DFT results

Task: estimate the GGA-PBEsol result for CuAlO2 (I-42d) (+1.6% biaxial strain in the (001) plane) (remark: doubtful).
Answer: D(E) averaged from about 0.2 eV below to about 0.2 eV above EF 0.103 states/eV per atom

Q: What does r²SCAN give for NbO2 (niobium dioxide) (I41/amd)?
A: The D(E) averaged from about 0.2 eV below to about 0.2 eV above EF is 0.240 states/eV per atom.

Task: estimate the WC result for Li2Pt (P6/mmm) (remark: doubtful).
Answer: D(E) averaged from about 0.2 eV below to about 0.2 eV above EF 0.234 states/eV per atom

Task: estimate the GGA-PBEsol result for Cd3Se4Sn (Cmmm).
Answer: D(E) averaged from about 0.2 eV below to about 0.2 eV above EF 0.157 states/eV per atom